Simulation summary

[SnCl(H2O)5]3+ in water, geometry: octahedral, multiplicity: 1 by ωB97M-V/SMD//B3LYP-D4 with no outer waters -> orbital energy of the HOMO -12.263 eV, lowest unoccupied MO energy (orbital may be spatially diffuse) -1.224 eV, solvation energy from a continuum solvent model -2066.4 kJ mol⁻¹, dipole moment about the center of mass 17.06 D
reaction Co(Me-amd)2* → Co(CH3NC(CH3)NCH2)(Me-amd)* + H* on Co/Si-terminated CoSi(100) precovered with 6.4 Cl per nm², 1.56 nm² cell, Me-amd: N,N'-dimethylacetamidinate by optB88-vdW//rev-vdW-DF2 (remark: the same calculation in rev-vdW-DF2 missed its lab check on clean surfaces' barriers; the clean surface was searched harder than the layer; it binds differently on the clean surface) -> E_TS(covered) − E_TS(clean), both relative to the gas phase 2.65 eV
benzotriazole adsorbed on Ir(111), with a quarter layer of O in fcc hollows (2×2), coverage 0.98 per nm², intact by rev-vdW-DF2 (remark: not checked against measurements) -> adsorption energy, defined as E(adsorbate/surface) − E(surface) − E(free adsorbate) -1.65 eV
alpha-quartz GeO2 (P3121, No. 152), interstitial As diffusion, path: the lowest for long-range travel along one line, charge +3 by DFT-r2SCAN (remark: a rival form or path lies close; not checked against measurements) -> energy barrier to migration with the cell volume changed hydrostatically by -1.5% 0.886 eV, energy barrier to migration with the cell volume changed hydrostatically by +1.5% 0.935 eV, E_m at -2% biaxial (001) in-plane strain 0.840 eV, E_m at +2% biaxial (001) in-plane strain 0.953 eV, E_m under [100] uniaxial stress at -1% strain (most favourable orientation) 0.875 eV, E_m under [100] uniaxial stress at +1% strain (most favourable orientation) 0.912 eV
atomic chlorine adsorbed as a layer on Si-terminated NbSi2(10-12), surface cell area 1.53 nm² by rev-vdW-DF2 (remark: the surface itself rearranges) -> work function at an adsorbate density of 6.5 nm⁻² 5.18 eV, adsorbate Bader charge, averaged over the adlayer, at 6.5 adsorbates/nm² -0.70 e, work function at an adsorbate density of 7.8 nm⁻² 5.55 eV, adsorbate Bader charge, averaged over the adlayer, at 7.8 adsorbates/nm² -0.67 e, work function at an adsorbate density of 9.1 nm⁻² 5.21 eV, adsorbate Bader charge, averaged over the adlayer, at 9.1 adsorbates/nm² -0.68 e
a-Al2O3, one N2 molecule, bottleneck site of one supercell, within a ring formed by 5 Al and 5 O atoms, centred 1.66 Å from the closest atom of the undistorted network, shortest contact N···Al = 2.02 Å by r2SCAN+rVV10 (remark: not checked against measurements; a learned potential made the glass; bonds of the glass change; for the intact gas, which may also react with the glass; the gas is partly an ion, which semilocal DFT favours; a lower path may be missing) -> E_a for permeation (highest transition state on the easiest route through the glass vs. the free gas) 5.05 eV, diffusion barrier (highest point on the lowest-barrier path through the glass, relative to the lowest-energy site) 4.32 eV, zero-point energy (ZPE) correction to the energy barrier for permeation 0.09 eV
MgO (Fm-3m), interstitial As, charge +3, no free-carrier scattering by r2SCAN + T-matrix and Boltzmann transport (remark: this method missed its lab check on dopants that give free carriers; the defect's scattering is probably a little low) -> lattice thermal conductivity at 300 K for a defect concentration of 1 × 10¹⁷ cm⁻³ 53.7 W/m-K, lattice thermal conductivity at 300 K for a defect concentration of 1 × 10¹⁸ cm⁻³ 53.1 W/m-K, κ_L at 300 K with 1 × 10¹⁹ defects/cm³ 48.3 W/m-K, k_ph (300 K, defect conc. 1e20 cm⁻³) 29.2 W/m-K, lattice thermal conductivity at 300 K for a defect concentration of 1 × 10²¹ cm⁻³ 10.7 W/m-K
CHC adsorbed on Al-terminated θ-CuAl2(001), surface cell area 1.46 nm² by rev-vdW-DF2 -> work function at an adsorbate density of 0.7 nm⁻² 4.09 eV, adsorbate Bader charge, averaged over the adlayer, at 0.7 adsorbates/nm² -2.63 e
NH2/NH-terminated amorphous Si3N4 (4.3 NH2/nm², 4.3 NH/nm²), reaction [C5H7O2]* + Hf(OiPr)4 → OiPr* + [C5H7O2]Hf(OiPr)3 (Hf(OiPr)4 = tetraisopropoxohafnium) at a full inhibitor layer of acetylacetone (enol) (bound by Hacac + NH2* → C5H7O2* + NH3; 3.4 per nm²), 1.16 nm² supercell by ωB97M-V//r2SCAN+rVV10 (remark: not checked against measurements; crowded by its periodic images; from a constrained structure, not a true saddle; its edge-sharing tetrahedra may be unusually reactive; one patch of a glass that a learned potential made; the slab has a lower form) -> activation barrier relative to the adsorbed state 5.43 eV
Pca2_1 ZrO2 (100) slab in vacuum (6 cation layers), polar c axis, coverage of 2 H2O per 26 Å² on each face by one-shot HSE06 on r2SCAN+rVV10 orbitals and geometries (remark: not checked against measurements; sensitive to the arrangement of H; the k-mesh can miss a band edge) -> ionisation energy I (mean of top and bottom faces) 7.16 eV, mean electron affinity of the two faces 1.38 eV, calculated E_gap (counting any surface states) 5.78 eV
capacitor stack at 0 V (film: wurtzite Al0.75Sc0.25N (0001), both electrodes: Ti-terminated TiB2 (0001)), 8 cation layers, cation-ordered alloy with the minority species in zigzag chains, AlB2-structured TiB2 strained into lattice match with the film, sharp-interface monodomain model by RPBE on r2SCAN+rVV10 geometries (remark: not checked against measurements; the electrode is strained by up to 6.8%) -> electric field in the film perpendicular to the interfaces (positive in the polarisation direction) 2.3 MV/cm
clean amorphous InGaZnO4, C atom (bonded to 3 H and C; C-C 1.52 Å) of intact adsorbed AlMe2(OiPr), adsorbed at a surface density of 0.86 × 10¹⁴ per cm² by r2SCAN ΔSCF on r2SCAN+rVV10 geometries (remark: its lab check passed, but had no case like this; one small patch, and a learned potential made the glass) -> C 1s BE (vs. E_vac of the adsorbate-free surface, one-point calibration to experiment) 290.02 eV
amorphous TiO2 with 4.1×10¹⁴ OH/cm², reaction [C2H3O2]* + TiCl4 → Cl* + [C2H3O2]TiCl3* at a full inhibitor layer of acetic acid (bound by AcOH + OH* → C2H3O2* + H2O; 4.1 per nm²), less one molecule per cell,, cell footprint 1.46 nm², gas pressure set to 10 Pa by transition-state theory on r2SCAN+rVV10 (remark: not checked against measurements; one patch of a glass that a learned potential made; the product can fall back, so it assumes a further step that takes 1 s; with estimated vibrations) -> log10 of the net rate per site in s⁻¹ at 150 °C, ignoring competing reactions -4.6, log10 of the net rate per site in s⁻¹ at 250 °C, ignoring competing reactions -6.2, log10 of the net rate per site in s⁻¹ at 350 °C, ignoring competing reactions -7.4
interfacial S in the Cu(111)/TaN(111) coincidence cell (rocksalt TaN terminated by Ta), energetically preferred site, 0.72 nm² of interface per solute atom, 13:9 surface cells matched at 13.9°, mismatch strain of -2.3% and -2.3% taken up by TaN by DFT-r2SCAN (remark: an idealized interface, with no sites tried inside the TaN; the partner has distorted) -> d_min(S-Cu) at the S solute 2.26 Å, d_min(S-Ta) at the S solute 2.41 Å, Bader charge of solute S -0.90 e, volume of the Voronoi polyhedron around the S solute 10.8 Å3
HfSiO4 (I41/amd), interstitial Mo by r2SCAN with HSE06 band edges (remark: a lower state may be missing; such peaks were too low in GaN) -> luminescence peak if a centre of charge +1 captures a hole radiatively 3.13 eV
shorted BaTiO3-based FeCAP (P4mm phase, (001) orientation) with Pd(001) electrodes, 16 cation planes thick, ending in TiO2 below and BaO above, fcc Pd strained to fit the film, abrupt single-domain model, polarized toward the top interface, at the interface that the polarization points toward by r2SCAN+rVV10 (remark: not checked against measurements) -> areal density of Ba(film)–Pd(electrode) contacts 31.8 per nm², minimum Ba(film)–Pd(electrode) interatomic distance d_min 2.98 Å, average length of interfacial contacts between Ba atoms of the film and Pd atoms of the electrode 3.79 Å
Ru adatom on Ru(0001), ε_biax = +3% by DFT-PBEsol (remark: not checked against measurements) -> adatom migration barrier for hopping in the most favourable direction 0.640 eV
reaction of HF with Si(GeH3)3–GeH3 (model compound for SiGe) that cleaves the Si–Ge linkage in aqueous solution, associative pathway, 3 additional explicit waters, etchant concentration 1 mol/L by r2SCAN-D4/SMD//B3LYP-D4 (remark: this method missed its lab check; rough, as its top isn't a saddle; ωB97M-V's barriers for Ge and SiGe are far above those from measured etch rates) -> activation free energy at 25 °C (largest rise from the reactants or any earlier minimum) 125.3 kJ mol⁻¹, log10 of the per-bond transition state theory rate in s⁻¹ at 25 °C in 1 M etchant -9.2
amorphous Ga-Zn-O with Ga:Zn = 1:5, O atom (bonded to 4 Zn; 3.23 Å from the defect) at an O vacancy (charge +2; the missing O was bonded to 4 Zn; nearest metals Zn at 2.4 Å, Zn at 2.5 Å, Zn at 2.5 Å, Zn at 2.7 Å and Zn at 3.6 Å) by DFT-r2SCAN (remark: not checked against measurements; a learned potential made the glass; without the cell's charged background, about 0.2 eV higher per unit of positive charge; with the core hole its sign may differ) -> initial-state ΔBE(O 1s) vs. the O mean in the defect-free film 0.23 eV, initial-state oxygen 1s core-electron binding energy minus that of the same atom without the defect 0.40 eV
alpha-Ge, point defect Pt_Ge, neutral charge state, defect density 1×10²⁰ cm⁻³ by r2SCAN + T-matrix and Boltzmann transport (remark: this method missed its lab check; rough, as its electronic state depends on the k-points) -> decrease in the lattice contribution to the thermal conductivity at 300 K 72 %, 300 K thermal resistivity rise due to defects 43 m K/kW
amorphous In-Ga-Zn-O (In:Ga:Zn = 1:1:4), O atom (neighbours Zn at 1.91 Å (which has 4 O), Zn at 1.96 Å (4 O), Zn at 2.00 Å (4 O), Zn at 2.11 Å (4 O); 3.46 Å from the defect) at an O vacancy holding one H (charge +1; as H on metal; the missing O was bonded to 4 Zn; nearest metals Zn at 2.1 Å, Zn at 2.3 Å, Zn at 2.4 Å, Zn at 2.6 Å and Zn at 3.3 Å) by HSE06 ΔSCF on r2SCAN geometries (remark: not checked against measurements; a learned potential made the glass; includes a lasting rearrangement of the glass; without the cell's charged background, about 0.2 eV higher per unit of positive charge) -> core-electron binding energy shift ΔCEBE of O 1s from the O mean in the defect-free film 0.03 eV
reaction OH* → H* + O* on Si-terminated tetragonal MoSi2(112) precovered with 7.3 O per nm², surface cell area 1.24 nm² by harmonic transition-state theory on RPBE//rev-vdW-DF2 (remark: the surface itself rearranges; the layer rearranges into a lower form than its reference; the layer has a lower arrangement that the search missed; counts from the reactant's rearranged layer; may include a further rebuilding of the surface) -> log10 of the forward rate coefficient in s⁻¹ at 200 °C 9.7, log10 of the forward rate coefficient in s⁻¹ at 300 °C 10.3, log10 of the forward rate coefficient in s⁻¹ at 400 °C 10.7, log10 of the reverse rate coefficient in s⁻¹ per surface site at 300 °C, for unit coverages of the reacting species -0.1
a single Mo adatom on Ti(0001) by RPBE (remark: the same calculation in r2SCAN+rVV10 missed its lab check on metal adatoms; functionals disagree on its spin) -> adsorption energy relative to the free atom (negative = bound) -4.189 eV
the gas-phase dissociative ionization e⁻ + SiCl2(AsH3) → SiCl(AsH3) + Cl⁺ + 2 e⁻ by B2GP-PLYP-D3(BJ)//ωB97X-D3(BJ) (remark: not checked against measurements) -> reaction threshold energy from thermochemistry at 0 K 17.06 eV
sinoite (N2OSi2), (H_i–B_Si) defect complex, charge 0, atom: B with 3 N at 1.48 to 1.49 Å, part of the defect by HSE06 ΔSCF on r2SCAN geometries (remark: such values missed their lab check, which had only other elements) -> B 1s BE shift referenced to the boron-on-silicon defect with charge -1 0.45 eV
4H-SiC (P63mc), interstitial W, net spin 1 μB at charge +3 and 0 μB at charge +2 by DFT-r2SCAN (remark: such barriers missed their lab check, and real ones can be far lower) -> classical barrier to hole trapping by the defect in charge state +2, from configuration-coordinate curves 0.01 eV, Marcus barrier height for hole trapping at the defect with charge +2 0.01 eV
alpha-Ga2O3, point defect Ta_Ga, in the q = +2 charge state by DFT-r2SCAN -> d_Ta–O (3 nearest O) 1.91 Å, stretching force constant between tantalum and each of its 3 nearest oxygen atoms 16.1 eV/Å², Ta–O distance (4th to 6th nearest O atoms) 2.07 Å, k_stretch(Ta–O) for the 4th–6th nearest O 5.4 eV/Å²
elementary step MoO2F2* + H* ⟶ MoO2F* + HF* on H-precovered Mo(110) at 10.7 H per nm², surface cell area 1.12 nm² by RPBE//rev-vdW-DF2 (remark: the barrier may be too high, as the path starts above the reactants' lowest state; only an estimate, as no saddle converged; the clean surface's value is doubtful) -> E_TS(covered) − E_TS(clean), both relative to the gas phase 0.73 eV
amorphous HfO2 with 6.7×10¹⁴ OH/cm², reaction [C5H13O2Si]* + Ru(tmm)(CO)3 → [C5H13O2Si]Ru(tmm)(CO)2* + CO (Ru(tmm)(CO)3 = tricarbonyl(trimethylenemethane)ruthenium) at a full inhibitor layer of trimethoxy(propyl)silane (bound by Si(nPr)(OMe)3 + H* → SiC5H13O2* + CH4O; 2.5 per nm²), cell footprint 1.19 nm², gas pressure set to 10 Pa by transition-state theory on optB88-vdW//r2SCAN+rVV10 (remark: not checked against measurements; one patch of a glass that a learned potential made; with estimated vibrations) -> Arrhenius activation energy at 250 °C, relative to the adsorbed state 1.71 eV, log10(k/s⁻¹) from the adsorbed state at 250 °C -3.3, log k_b (base 10, backward reaction, s⁻¹) at 250 °C 12.0, log10 of the reactive uptake coefficient at 250 °C -15.5
the reaction CH2CO* → CHCO* + H* on W(110) by harmonic transition-state theory on r2SCAN+rVV10//rev-vdW-DF2 (remark: the same calculation in rev-vdW-DF2 missed its lab check on barriers) -> log10 of the forward rate coefficient in s⁻¹ at 200 °C 9.3, log10 of the forward rate coefficient in s⁻¹ at 300 °C 10.0, log10 of the forward rate coefficient in s⁻¹ at 400 °C 10.5, log10 of the reverse rate coefficient in s⁻¹ per surface site at 300 °C, for unit coverages of the reacting species 1.1, log10 γ at 300 °C, γ = reaction probability per gas-surface collision 0.0
gas-phase bond cleavage in InHF⁻ yielding InH + F⁻ by ωB97M-V//ωB97X-D3(BJ) (remark: not checked against measurements) -> ΔE_diss(0 K) 2.24 eV
O6Pb2TiZr (R3m, No. 160), point defect Ni_i by DFT-r2SCAN -> distance between Ni and its nearest neighbor O in the +4 charge state 1.86 Å, distance between Ni and its nearest neighbor O in the +3 charge state 1.87 Å, distance between Ni and its nearest neighbor O in the +2 charge state 1.88 Å, distance between Ni and its nearest neighbor O in the +1 charge state 2.02 Å, distance between Ni and its nearest neighbor O in the 0 charge state 1.91 Å